Relaxed structures from a DFT study of Al on Hf's site next to F on O's site in HfO2 (Pca21); on the O site with 3 Hf at a mean 2.10 Å

They can include metastable forms, forms that only their symmetry keeps from distorting, and reference structures, such as a clean host or a free molecule. Many lattices were held, and may come from another functional. Learned potentials proposed many of the starting structures, and made any amorphous part.

A supercell with the defect (1 Al, 1 F, 47 Hf and 95 O atoms, charge -1, net moment 1 μB), relaxed in HSE06:
144
Lattice="-5.2461 -10.0602 5.0588 -5.2461 5.0301 -10.1176 5.2461 -5.0301 -10.1176" pbc="T T T"
Hf -0.158 -1.13 -17.756
O -1.401 0.178 -16.494
O -1.417 -4.85 -16.438
O -0.709 -2.173 -15.915
Hf -2.458 -6.224 -15.162
Hf 0.163 -3.848 -15.176
Hf -2.445 -1.189 -15.191
Al -4.799 -8.918 -14.944
O -3.827 -5.195 -13.913
O -1.211 -4.835 -13.912
O -3.83 -0.195 -13.921
O -1.208 0.185 -13.942
O -4.524 -7.907 -13.368
O -1.913 -7.183 -13.351
O -4.547 -2.855 -13.366
O 0.697 -2.843 -13.382
O -1.922 -2.163 -13.376
Hf -5.435 -6.196 -12.707
Hf -0.167 -1.16 -12.65
Hf -2.809 1.174 -12.659
Hf -2.78 -8.863 -12.622
Hf -0.171 -6.186 -12.644
Hf 2.442 -3.856 -12.64
Hf -2.8 -3.845 -12.636
O 3.65 -5.043 -11.544
O -4.027 -10.252 -11.381
O -1.402 -9.877 -11.372
O -4.033 -5.219 -11.39
O 1.134 -5.182 -11.372
O -1.432 -4.834 -11.378
O -4.032 -0.184 -11.386
O -1.421 0.19 -11.398
O -3.331 2.186 -10.854
O -3.32 -7.891 -10.824
O -5.952 -7.212 -10.828
O -0.717 -7.202 -10.843
O -3.337 -2.854 -10.836
O 1.96 -2.854 -10.83
O -5.949 -2.171 -10.81
O -0.703 -2.163 -10.849
Hf -2.45 -11.243 -10.112
Hf -5.064 -8.874 -10.119
Hf 0.182 -8.867 -10.134
Hf -2.454 -6.195 -10.115
Hf 2.805 -6.185 -10.126
Hf -5.084 -3.882 -10.115
Hf 0.171 -3.838 -10.105
Hf -2.455 -1.171 -10.124
Hf -5.073 1.167 -10.117
O 4.165 -4.802 -9.004
O -3.816 -10.247 -8.85
O -1.193 -9.865 -8.855
O -3.831 -5.219 -8.851
O 1.437 -5.205 -8.852
O -3.838 -0.194 -8.853
O -1.226 0.19 -8.868
O -1.2 -4.854 -8.849
O -6.454 -4.849 -8.833
O -6.461 0.191 -8.847
O -1.888 -12.228 -8.294
O -4.526 -7.898 -8.295
O 0.722 -7.886 -8.32
O -7.15 -7.211 -8.304
O -1.916 -7.216 -8.304
O 3.342 -7.173 -8.291
O -4.543 -2.866 -8.298
O 0.715 -2.852 -8.309
O -7.187 -2.167 -8.267
O -1.912 -2.181 -8.327
O -4.526 2.189 -8.327
Hf -0.131 -11.211 -7.662
Hf -2.79 -8.909 -7.557
Hf 2.464 -8.866 -7.574
Hf -5.423 -6.21 -7.577
Hf -0.179 -6.221 -7.571
Hf -2.798 -3.857 -7.578
Hf 2.463 -3.864 -7.588
Hf -5.428 -1.186 -7.577
Hf -0.179 -1.171 -7.591
Hf -2.803 1.173 -7.588
Hf -8.097 -3.853 -7.514
O 1.212 -10.304 -6.335
O -4.055 -10.219 -6.334
O -1.383 -10.037 -6.318
O -4.037 -5.222 -6.321
O 1.213 -5.226 -6.325
O -6.681 -4.862 -6.313
O -1.412 -4.864 -6.32
O -4.043 -0.181 -6.328
O -1.41 0.184 -6.347
O -9.386 -5.14 -6.242
F -0.615 -12.666 -5.819
O -3.312 -7.908 -5.763
O 1.905 -7.914 -5.778
O -0.724 -7.263 -5.794
O -5.949 -7.2 -5.77
O -3.334 -2.857 -5.789
O 1.925 -2.873 -5.773
O -5.961 -2.182 -5.772
O -0.71 -2.182 -5.809
O -3.32 2.164 -5.775
O -8.593 -2.894 -5.679
Hf -5.08 -8.891 -5.063
Hf -2.44 -1.173 -5.054
Hf 0.155 -8.963 -5.034
Hf -7.709 -6.204 -5.044
Hf -2.44 -6.215 -5.039
Hf -5.069 -3.86 -5.046
Hf 0.18 -3.845 -5.045
Hf -2.429 -11.253 -4.931
O -3.864 -10.251 -3.788
O -9.038 -5.182 -3.783
O -3.83 -5.206 -3.798
O -1.196 -4.852 -3.8
O -6.442 -4.84 -3.785
O -3.836 -0.192 -3.796
O -1.201 0.189 -3.837
O -1.303 -9.7 -3.717
O -4.549 -7.884 -3.251
O -4.539 -2.853 -3.251
O -1.899 -2.207 -3.308
O -1.948 -12.205 -3.174
O -7.165 -7.195 -3.243
O -1.949 -7.143 -3.201
O 0.707 -2.857 -3.249
Hf -2.809 -8.871 -2.507
Hf -5.414 -6.2 -2.522
Hf -0.174 -6.213 -2.522
Hf -2.782 -3.851 -2.532
Hf -0.187 -1.142 -2.482
O -4.033 -10.255 -1.252
O -4.029 -5.216 -1.264
O -1.411 -4.85 -1.262
O -1.413 -9.869 -1.234
O -3.329 -7.882 -0.7
O -5.947 -7.205 -0.713
O -3.336 -2.846 -0.743
O -0.713 -2.218 -0.722
Hf -2.435 -11.237 0.014
Hf -5.068 -8.896 0.006
Hf -2.441 -6.212 0.011
O -3.829 -10.251 1.305
O -3.842 -5.214 1.261
O -4.53 -7.876 1.79
